## 2H-MoS2:Te (P63/mmc, [Te] = 3.7×10²⁰ cm⁻³, 1% of S sites), non-SOC calculation, bulk layered phase, ordered array of charge-neutral dopants, undoped lattice constants from r2SCAN+rVV10
r2SCAN on r2SCAN+rVV10 geometries results
remark: not checked against measurements
conduction-band velocity normalised to the undoped value, after correction for supercell folding, at the energy to which one electron per dopant would fill the band: 1.02
unfolded conduction band (CB) weight at the Fermi level for an electron density equal to the dopant density: 98 %
tellurium admixture in the conduction band at the level reached if each dopant gave one electron: 0.8 %
conduction-band character from the original atom on the dopant site before substitution, at the one-electron-per-dopant Fermi level: 0.3 %